DFT results

At the PBEsol+DMFT level, PdPtBi2O8 [P2/m] (-0.5% biaxial strain in the (100) plane) shows a maximum instantaneous local moment of a d shell of 1.145 μ_B.